First-principles data

| Crystal | Symmetry | System | Functional | Remark | Spectral width of the emission at T = 0 K (h⁺ capture, initial q = -4) [eV] |
|---|---|---|---|---|---|
| monoclinic hafnium oxide | P21/c | Os at the Hf position (Os(Hf)), spin-polarized, total moment 1 μB at charge state -3 and 0 μB at charge state -4, not the lowest-energy structure but a metastable one at charge state -3 | r²SCAN | one charge is never the lowest (negative U); the host also self-traps holes; such values missed their lab check | 0.49 |